Task: estimate the scattering in proportion to the density of states in r2SCAN with spin-orbit coupling result for FeSi-type RuSi (temperature: 300).
Answer: thermopower of the undoped material at 300 K with DOS-proportional scattering 193 uV/K